Relaxed structures from a DFT study of the reaction Ga(CH3)3(g) + H* → Ga(CH3)2* + CH4(g) (exchange with a surface group; the molecule's C atom bonds to the surface group's H atom, and the rest of the molecule stays on the surface) at a surface In atom on H-covered InN(0001)

They can include metastable forms and reference structures, such as a clean host or a free molecule. Learned potentials proposed many of the starting structures, and made any amorphous part.

A slab (B3C3F9GaH27In48N48), relaxed in r2SCAN+rVV10 with the first 45 atoms held:
139
Lattice="12.2549 0 0 -6.1275 10.6131 0 0 0 30" pbc="T T F"
F 3.507 1.156 6
F 9.5 2.459 6
F -0.753 3.46 6
F -2.62 4.693 6
F 3.373 5.997 6
F 5.375 6.998 6
F 3.507 8.231 6
F -2.754 9.535 6
F -0.753 10.536 6
B 4.085 0 6.457
B -2.042 3.538 6.457
B 4.085 7.075 6.457
H 10.213 0 6.987
H 1.021 1.769 6.987
H 7.149 1.769 6.987
H 4.085 3.538 6.987
H 1.021 5.307 6.987
H 7.149 5.307 6.987
H -2.043 7.075 6.987
H -5.106 8.844 6.987
H 1.021 8.844 6.987
N 4.085 0 7.997
N 10.213 0 7.997
N 1.021 1.769 7.997
N 7.149 1.769 7.997
N -2.042 3.538 7.997
N 4.085 3.538 7.997
N 1.021 5.307 7.997
N 7.149 5.307 7.997
N -2.043 7.075 7.997
N 4.085 7.075 7.997
N -5.106 8.844 7.997
N 1.021 8.844 7.997
In 2.042 0 8.685
In 8.17 0 8.685
In -1.021 1.769 8.685
In 5.106 1.769 8.685
In 2.042 3.538 8.685
In 8.17 3.538 8.685
In -1.021 5.307 8.685
In 5.106 5.307 8.685
In -4.085 7.075 8.685
In 2.042 7.075 8.685
In -1.021 8.844 8.685
In 5.106 8.844 8.685
N -1.017 1.767 10.847
N 5.107 1.774 10.843
N 2.044 3.536 10.828
N 8.165 3.538 10.847
N -1.02 5.314 10.848
N 5.106 5.303 10.849
N -4.082 7.077 10.827
N 2.039 7.076 10.848
N -1.02 8.839 10.84
N 5.111 8.844 10.847
N -4.09 10.612 10.842
N 2.039 10.61 10.826
In 7.147 1.766 11.547
In -2.042 3.541 11.55
In 1.023 5.304 11.546
In 7.15 5.313 11.544
In -2.042 10.611 11.544
In 4.082 10.61 11.537
In 1.026 1.767 11.551
In 4.084 3.535 11.554
In -2.043 7.081 11.557
In 4.084 7.076 11.558
In -5.101 8.844 11.552
In 1.015 8.845 11.552
N 1.034 1.77 13.698
N 7.149 1.756 13.694
N -2.041 3.545 13.734
N 4.077 3.53 13.704
N 1.028 5.296 13.694
N 7.152 5.323 13.692
N -2.051 7.088 13.705
N 4.083 7.077 13.747
N -5.091 8.839 13.698
N 1.009 8.851 13.699
N -2.041 10.61 13.709
N 4.074 10.607 13.681
In 11.247 1.737 14.369
In 5.113 1.767 14.407
In 2.039 3.535 14.444
In 8.134 3.538 14.376
In -1.004 5.345 14.392
In 5.123 5.277 14.388
In 2.002 7.079 14.394
In -1.021 8.841 14.435
In 5.132 8.877 14.389
In -4.088 10.61 14.418
In 2.043 10.605 14.436
In -4.083 7.078 14.459
N 11.231 1.732 16.535
N 8.135 3.551 16.544
N 5.125 1.778 16.559
N 2.038 3.533 16.579
N -0.994 5.34 16.566
N 5.124 5.28 16.572
N 2 7.073 16.567
N 8.17 7.072 16.584
N -1.014 8.825 16.592
N 5.13 8.878 16.56
N -4.105 10.61 16.566
N 2.047 10.599 16.555
In -2.042 3.541 16.875
In 4.08 7.087 16.887
In -2.046 10.604 17.149
In 7.175 1.751 17.348
In 4.075 3.521 17.306
In 1.006 1.767 17.357
In 1.032 5.288 17.411
In 7.168 5.327 17.408
In -2.06 7.078 17.41
In -5.089 8.834 17.401
In 1.025 8.866 17.404
In 4.057 10.611 17.395
H 10.239 0.004 19.124
H 3.144 0.879 19.101
H 0.922 1.735 19.085
H 7.203 1.758 19.079
H 4.118 3.504 19.121
H 7.1 5.238 19.136
H 1.05 5.3 19.143
H -2.028 7.045 19.142
H 1.032 8.846 19.137
H -5.111 8.86 19.134
H 5.036 0.818 19.153
C 4.071 0.693 19.653
H -2.109 10.387 20.231
Ga 4.089 2.465 20.734
H 1.542 2.927 20.802
H 6.663 2.632 20.982
C 2.375 3.027 21.495
C 5.796 2.958 21.554
H 5.85 4.04 21.685
H 2.438 4.066 21.823
H 2.163 2.41 22.372
H 5.845 2.501 22.546

A slab (B3C2F9GaH23In48N48), relaxed in r2SCAN+rVV10 with the first 45 atoms held:
134
Lattice="12.2549 0 0 -6.1275 10.6131 0 0 0 30" pbc="T T F"
F 3.507 1.156 6
F 9.5 2.459 6
F -0.753 3.46 6
F -2.62 4.693 6
F 3.373 5.997 6
F 5.375 6.998 6
F 3.507 8.231 6
F -2.754 9.535 6
F -0.753 10.536 6
B 4.085 0 6.457
B -2.042 3.538 6.457
B 4.085 7.075 6.457
H 10.213 0 6.987
H 1.021 1.769 6.987
H 7.149 1.769 6.987
H 4.085 3.538 6.987
H 1.021 5.307 6.987
H 7.149 5.307 6.987
H -2.043 7.075 6.987
H -5.106 8.844 6.987
H 1.021 8.844 6.987
N 4.085 0 7.997
N 10.213 0 7.997
N 1.021 1.769 7.997
N 7.149 1.769 7.997
N -2.042 3.538 7.997
N 4.085 3.538 7.997
N 1.021 5.307 7.997
N 7.149 5.307 7.997
N -2.043 7.075 7.997
N 4.085 7.075 7.997
N -5.106 8.844 7.997
N 1.021 8.844 7.997
In 2.042 0 8.685
In 8.17 0 8.685
In -1.021 1.769 8.685
In 5.106 1.769 8.685
In 2.042 3.538 8.685
In 8.17 3.538 8.685
In -1.021 5.307 8.685
In 5.106 5.307 8.685
In -4.085 7.075 8.685
In 2.042 7.075 8.685
In -1.021 8.844 8.685
In 5.106 8.844 8.685
N 8.167 0.002 10.828
N 5.11 1.768 10.845
N 11.228 1.764 10.846
N 2.041 3.537 10.828
N 8.167 3.533 10.849
N -1.023 5.311 10.848
N 5.113 5.304 10.841
N -4.082 7.076 10.827
N 2.037 7.077 10.842
N 5.11 8.851 10.843
N -4.084 10.606 10.846
N -1.021 8.843 10.851
In 1.018 1.762 11.532
In 4.088 3.538 11.538
In 1.02 5.308 11.545
In 7.153 5.309 11.546
In 4.088 7.077 11.542
In 1.022 8.848 11.55
In 4.087 0.003 11.566
In 7.146 1.766 11.557
In -2.043 3.538 11.559
In -2.045 7.077 11.554
In 7.148 8.84 11.553
In 4.079 10.609 11.553
N 1.019 1.757 13.671
N 7.144 1.762 13.707
N 4.082 3.542 13.678
N 1.029 5.304 13.694
N 7.159 5.319 13.688
N -2.051 7.076 13.706
N 4.089 7.079 13.711
N 7.148 8.826 13.7
N 1.026 8.857 13.698
N 4.068 10.604 13.699
N 4.089 0.012 13.758
N -2.039 3.539 13.751
In 11.25 1.73 14.389
In 5.115 1.819 14.426
In 2.045 3.517 14.399
In 8.134 3.541 14.393
In -0.999 5.336 14.398
In 5.121 5.29 14.392
In 2.032 7.083 14.383
In -1.003 8.821 14.401
In 5.114 8.859 14.414
In -4.121 10.605 14.394
In 8.165 0.003 14.46
In 8.168 7.072 14.459
N 2.028 3.489 16.505
N 5.142 5.274 16.535
N 2.022 7.086 16.549
N 8.155 0.002 16.585
N 11.241 1.717 16.559
N 5.1 1.84 16.617
N 8.139 3.533 16.565
N -0.991 5.335 16.6
N -4.073 7.071 16.584
N -1.011 8.823 16.574
N 5.113 8.863 16.579
N -4.13 10.6 16.567
In 4.076 0.018 16.902
In 10.215 3.521 16.891
In 4.1 7.049 17
In 1.079 5.265 17.25
In 1.025 1.779 17.381
In 7.153 1.758 17.416
In 7.152 5.318 17.388
In -2.066 7.087 17.419
In 7.151 8.817 17.405
In 1.027 8.861 17.394
In 4.054 10.599 17.411
In 4.031 3.574 17.497
H 10.211 0.006 19.143
H 0.972 1.783 19.116
H 7.148 1.798 19.149
H 1.457 5.2 19.054
H 7.139 5.274 19.125
H -1.964 7.053 19.15
H -5.104 8.848 19.139
H 1.015 8.761 19.128
H 3.255 7.449 19.286
H 4.946 6.781 19.396
Ga 3.178 4.814 19.702
C 3.91 6.694 19.749
H 3.957 7.02 20.793
H 1.933 3.154 21.202
C 2.648 3.955 21.382
H 3.528 3.528 21.868
H 2.198 4.692 22.05
